(110) Sn2CaS3 surface (I4/mmm), 11.4 Å film by optB88-vdW -> E_vac − E_CBM 2.99 eV